DFT results

Within an optimally tuned hybrid (PBE-based, with a spin-orbit correction), K3CuAu2As2 [C2/m] is found to have a computed band gap indirectness (E_dir − Eg) from the optimally tuned hybrid of 0.00 eV.
Within r2SCAN meta-GGA, ThIrSn [P4/nmm] is found to have a largest atomic magnetic moment of 0.47 μ_B, a μ_0M_s of 0.14 T, an absolute spin polarisation at the Fermi level of 20 % and a magnetic energy difference ΔE = E_other − EFM (lowest-energy other order) of 15 meV per magnetic atom.